Calculated properties

| formula | space group | system | theory | electron band mass [m₀] |
|---|---|---|---|---|
| Sc2Cd3SnO8 | Cm | +2% uniaxial strain along [001] | GGA-PBEsol | 0.30 |